Pt4 Rh1 V5 [P4/mmm] by PBEsol+DMFT → long-time d-shell moment in the paramagnet (maximum over sites) 0.360 Bohr magnetons, largest instantaneous d-shell magnetic moment 1.942 Bohr magnetons, effective mass enhancement 1.369
TiCoAs [Pnma], (010) surface, 3.7 Å film by PBEsol+DMFT → long-time d-shell moment in the paramagnet (maximum over sites) 0.217 Bohr magnetons, largest instantaneous d-shell magnetic moment 1.627 Bohr magnetons, effective mass enhancement 1.308
C1 Mg2 [Fm3̄m], Rh dopant on a Mg site, 2.5% Rh doping by PBEsol+DMFT (remark: doubtful: the cell's symmetry or starting geometry may have kept it from a lower structure) → long-time d-shell moment in the paramagnet (maximum over sites) 0.517 Bohr magnetons, largest instantaneous d-shell magnetic moment 1.144 Bohr magnetons
Hf2 N1 Pt1 V1 [P4/mmm], neutral antisite Hf on the vanadium sublattice, cell size N_atoms = 30 by PBEsol+DMFT → long-time d-shell moment in the paramagnet (maximum over sites) 1.047 Bohr magnetons, largest instantaneous d-shell magnetic moment 2.049 Bohr magnetons
MnRhTe, (110) film, about 11 Å thick (on the ordered crystal's own axes), with Fe for the outermost Mn by PBEsol+DMFT → long-time d-shell moment in the paramagnet (maximum over sites) 3.994 Bohr magnetons, largest instantaneous d-shell magnetic moment 4.082 Bohr magnetons
Al3 Mn4 Rh8 Si1 [Pm3̄m] by PBEsol+DMFT → long-time d-shell moment in the paramagnet (maximum over sites) 3.907 Bohr magnetons, largest instantaneous d-shell magnetic moment 4.020 Bohr magnetons
Au3 V1 [P6₃/mmc], (0001) surface, 6.9 Å slab by PBEsol+DMFT (remark: not the ground state) → long-time d-shell moment in the paramagnet (maximum over sites) 3.352 Bohr magnetons, largest instantaneous d-shell magnetic moment 3.495 Bohr magnetons
Ga2 Ti1 Zr2 [P4/mbm], (101) surface, 5.0 Å slab by PBEsol+DMFT → long-time d-shell moment in the paramagnet (maximum over sites) 0.326 Bohr magnetons, largest instantaneous d-shell magnetic moment 1.667 Bohr magnetons, effective mass enhancement 1.124
Bi1 F5 Ni1 [C2/c], Cl dopant on a F site (site 1 of 3), 1 out of 20 by PBEsol+DMFT (remark: not the ground state) → long-time d-shell moment in the paramagnet (maximum over sites) 1.930 Bohr magnetons, largest instantaneous d-shell magnetic moment 1.948 Bohr magnetons
Mn1 N1 [Fm3̄m], Br dopant on a N site, 1 out of 16 by PBEsol+DMFT (remark: not the ground state) → long-time d-shell moment in the paramagnet (maximum over sites) 3.516 Bohr magnetons, largest instantaneous d-shell magnetic moment 3.726 Bohr magnetons
Al1 Pd1 Pt2 Ti3 Zn2 [Amm2], Mn dopant on a Ti site (site 1 of 2), 11.1% Mn doping by PBEsol+DMFT → long-time d-shell moment in the paramagnet (maximum over sites) 3.476 Bohr magnetons, largest instantaneous d-shell magnetic moment 3.639 Bohr magnetons
Ba1 Cu1 La1 O4 [Fmm2] by PBEsol+DMFT → long-time d-shell moment in the paramagnet (maximum over sites) 0.179 Bohr magnetons, largest instantaneous d-shell magnetic moment 0.931 Bohr magnetons, effective mass enhancement 1.364
rhombohedral BiFeO3 [R3c], Zn substituting for Bi, 1 in 6 by PBEsol+DMFT → long-time d-shell moment in the paramagnet (maximum over sites) 4.685 Bohr magnetons, largest instantaneous d-shell magnetic moment 4.715 Bohr magnetons
Co3 Ge1 Y2 [P6₃/mmc], (101̄0) surface, 4.5 Å slab by PBEsol+DMFT → long-time d-shell moment in the paramagnet (maximum over sites) 0.968 Bohr magnetons, largest instantaneous d-shell magnetic moment 1.578 Bohr magnetons, effective mass enhancement 2.182
Fe1 Mn1 O6 Sr2 [P4/mmm], neutral B in an interstitial position, cell size N_atoms = 40 by PBEsol+DMFT → long-time d-shell moment in the paramagnet (maximum over sites) 4.247 Bohr magnetons, largest instantaneous d-shell magnetic moment 4.336 Bohr magnetons
Co1 Si1 Zr1 [P4/nmm], (100) surface, 9.3 Å slab by PBEsol+DMFT → long-time d-shell moment in the paramagnet (maximum over sites) 0.153 Bohr magnetons, largest instantaneous d-shell magnetic moment 1.399 Bohr magnetons, effective mass enhancement 1.159
Mn3GeSn2 [P6/mmm], Mg substituting for Sn, 1 in 12 by PBEsol+DMFT → long-time d-shell moment in the paramagnet (maximum over sites) 2.485 Bohr magnetons, largest instantaneous d-shell magnetic moment 2.951 Bohr magnetons
FeCo4Ni4 [I4/mmm] by PBEsol+DMFT → long-time d-shell moment in the paramagnet (maximum over sites) 2.245 Bohr magnetons, largest instantaneous d-shell magnetic moment 2.599 Bohr magnetons
Ag2FeSnS4 [Fmm2], Ge substituting for Sn, 1 in 4 by PBEsol+DMFT → long-time d-shell moment in the paramagnet (maximum over sites) 3.733 Bohr magnetons, largest instantaneous d-shell magnetic moment 3.799 Bohr magnetons
Si1 Ti1 Zr1, (001) film, ~7 Å thick, indexed on the ordered crystal's axes, outermost Zr replaced by Hf by PBEsol+DMFT → long-time d-shell moment in the paramagnet (maximum over sites) 0.245 Bohr magnetons, largest instantaneous d-shell magnetic moment 1.640 Bohr magnetons, effective mass enhancement 1.144
Ag1 Pd2 Zn1 [Fm3̄m], Co dopant on a Pd site, 1 out of 16 by PBEsol+DMFT → long-time d-shell moment in the paramagnet (maximum over sites) 1.352 Bohr magnetons, largest instantaneous d-shell magnetic moment 1.696 Bohr magnetons
Cs1 Fe1 Mo2 O8 [P3̄] by PBEsol+DMFT (remark: not the ground state) → long-time d-shell moment in the paramagnet (maximum over sites) 4.642 Bohr magnetons, largest instantaneous d-shell magnetic moment 4.678 Bohr magnetons
Fe2 Hf1 O9 Sr3 [P3̄m1], neutral Fe vacancy defect, cell size N_atoms = 45 by PBEsol+DMFT → long-time d-shell moment in the paramagnet (maximum over sites) 3.130 Bohr magnetons, largest instantaneous d-shell magnetic moment 3.367 Bohr magnetons
B2 Co1 Mn2 [Cmmm], Ni dopant on a Mn site, 8.33% Ni doping by PBEsol+DMFT → long-time d-shell moment in the paramagnet (maximum over sites) 1.351 Bohr magnetons, largest instantaneous d-shell magnetic moment 2.295 Bohr magnetons
Ga1 In1 Mo2 O8 [C2] by PBEsol+DMFT → long-time d-shell moment in the paramagnet (maximum over sites) 0.815 Bohr magnetons, largest instantaneous d-shell magnetic moment 1.639 Bohr magnetons
Ge1 Ta1 V1 [Imma] by PBEsol+DMFT → long-time d-shell moment in the paramagnet (maximum over sites) 0.199 Bohr magnetons, largest instantaneous d-shell magnetic moment 1.839 Bohr magnetons, effective mass enhancement 1.144
Ga1 In1 S3 [P6₁], vanadium dopant on a Ga site, 1 out of 6 by PBEsol+DMFT → long-time d-shell moment in the paramagnet (maximum over sites) 2.001 Bohr magnetons, largest instantaneous d-shell magnetic moment 2.326 Bohr magnetons
Co1 Ga1 Mo1 [I4mm], (110) surface, 13.7 Å slab by PBEsol+DMFT → long-time d-shell moment in the paramagnet (maximum over sites) 0.430 Bohr magnetons, largest instantaneous d-shell magnetic moment 1.823 Bohr magnetons, effective mass enhancement 1.521
Fe2 Nd1 Si2 [I4/mmm] by PBEsol+DMFT → long-time d-shell moment in the paramagnet (maximum over sites) 0.328 Bohr magnetons, largest instantaneous d-shell magnetic moment 1.718 Bohr magnetons, effective mass enhancement 1.377
Heusler FeCo2Ge [Fm-3m], Ru substituting for Ge, 1 in 8 by PBEsol+DMFT → long-time d-shell moment in the paramagnet (maximum over sites) 2.563 Bohr magnetons, largest instantaneous d-shell magnetic moment 2.764 Bohr magnetons
Cr1 Ni5 [P6̄2m], (101̄0) surface, 7.4 Å slab by PBEsol+DMFT → long-time d-shell moment in the paramagnet (maximum over sites) 2.672 Bohr magnetons, largest instantaneous d-shell magnetic moment 3.196 Bohr magnetons
Cr3OsS4 [P-1] by PBEsol+DMFT → long-time d-shell moment in the paramagnet (maximum over sites) 0.264 Bohr magnetons, largest instantaneous d-shell magnetic moment 2.006 Bohr magnetons, effective mass enhancement 1.192